Simulation summary

HISS gives Ta4Ni (I4/m) a density of states within about 0.2 eV of the Fermi energy of 0.791 states/eV per atom. HSE12 predicts that Pt4LaBa (No. 216) has a density of states within about 0.2 eV of the Fermi energy of 0.443 states/eV per atom.